At the SCAN level, cubic HfMnAuRh (F$\bar{4}$3m) (remark: doubtful: it includes the strain energy of another functional's geometry) shows an E$_{f}$ of -0.64 eV atom⁻¹. At the PET-OMAD-S (machine-learned potential) level, cubic Ca$_{2}$AuAs (Fm$\bar{3}$m) shows an E$_{f}$ of -0.96 eV atom⁻¹. According to RPA@PBEsol, orthorhombic WNi$_{2}$ (Immm) (remark: doubtful: it includes the strain energy of another functional's geometry) has an E$_{f}$ of -0.03 eV atom⁻¹. At the PET-OMat-S (machine-learned potential) level, VNi2Zn (P4/mmm) shows an E$_{f}$ of -0.23 eV atom⁻¹. According to BEEF-vdW, trigonal Pd$_{4}$Se$_{3}$S$_{5}$ (P3m1) has an E$_{f}$ of -0.18 eV atom⁻¹. At the LDA level, monoclinic aluminium niobate shows an E$_{f}$ of -3.23 eV atom⁻¹. According to AM05, hexagonal W$_{2}$RhC (P6$_{3}$/mmc) (remark: doubtful: it includes the strain energy of another functional's geometry) has an E$_{f}$ of -0.02 eV atom⁻¹. According to SCAN, orthorhombic TaPt (Cmcm) (remark: doubtful: it includes the strain energy of another functional's geometry) has an E$_{f}$ of -0.74 eV atom⁻¹. At the GGA-PBEsol level, RbLi2ScAs2 (P-3m1) shows an E$_{f}$ of -0.82 eV atom⁻¹. At the PET-OMat-S (machine-learned potential) level, orthorhombic Mo$_{2}$CuRuNi$_{2}$Ga$_{2}$ (C222) shows an E$_{f}$ of -0.04 eV atom⁻¹. At the vdW-DF-cx level, KCuH2 (C2/m) shows an E$_{f}$ of -0.19 eV atom⁻¹. According to GGA-PBEsol, tetragonal LaRu$_{2}$Ga$_{2}$ (I4/mmm) has an E$_{f}$ of -0.39 eV atom⁻¹. According to RPA@r²SCAN, Nb2MoNi (P4/mmm) has an E$_{f}$ of -0.09 eV atom⁻¹. According to LDA, TiP2S6 (R3) has an E$_{f}$ of -0.68 eV atom⁻¹. According to HSE, trigonal Nb$_{2}$V$_{2}$CN$_{3}$ (P3m1) (remark: doubtful: it includes the strain energy of another functional's geometry) has an E$_{f}$ of -0.86 eV atom⁻¹. At the PET-OMat-S (machine-learned potential) level, YPt5Al2 (I4/mmm) shows an E$_{f}$ of -1.08 eV atom⁻¹.